Simulation summary

F-43m GaSb containing 5.5×10²⁰ cm⁻³ of Ge_Ga defects (3.12% of Ga sites), neutral dopants in a periodic supercell, lattice constants fixed at the undoped r2SCAN+rVV10 values, without SOC by DFT-r2SCAN (remark: the same calculation in HSE06 missed its lab check; the sampled k-points may miss some valleys) -> upward shift of the absorption onset energy (pristine host, same electron density, uniform neutralising background) 0.587 eV, electron effective mass from the plasma frequency (undoped host in jellium, same n) 0.170 m_0, bare plasma energy of the jellium-doped host at the same electron density 2.11 eV
F-43m InSb containing 9.0×10²⁰ cm⁻³ of Si_Sb defects (6.25% of Sb sites), neutral dopants in a periodic supercell, lattice constants fixed at the undoped r2SCAN+rVV10 values, without SOC by TASK on r2SCAN geometries (remark: the same calculation in HSE06 missed its lab check) -> blue shift of the absorption edge 0.638 eV, hole conductivity effective mass 0.388 m_0, ħω_p 1.79 eV